a fit to the RPA's screening (on r²SCAN's bands) predicts that ZnAlAsS (space group R3m) has an inverse range of the screening of 1.22 Å⁻¹.
a fit to the RPA's screening (on r²SCAN's bands) gives ZnAlON (space group Pca21) an inverse range of the screening of 1.39 Å⁻¹.
a fit to the RPA's screening (on r²SCAN's bands) predicts that MgAl2GeN4 (space group I-42m) has an inverse range of the screening of 1.39 Å⁻¹.
a fit to the RPA's screening (on r²SCAN's bands) predicts that beta-indium(II) selenide has an inverse range of the screening of 1.16 Å⁻¹.
a fit to the RPA's screening (on r²SCAN's bands) predicts that Al2SnO5 (space group Cmcm) has an inverse range of the screening of 1.42 Å⁻¹.
a fit to the RPA's screening (on r²SCAN's bands) predicts that GaSe2 (space group P-1) has an inverse range of the screening of 1.20 Å⁻¹.
a fit to the RPA's screening (on r²SCAN's bands) gives ordered ZnTe0.2Se0.8 (space group I-4m2) an inverse range of the screening of 1.21 Å⁻¹.
a fit to the RPA's screening (on r²SCAN's bands) gives ZrSi2O6 (space group C2/c) an inverse range of the screening of 1.37 Å⁻¹.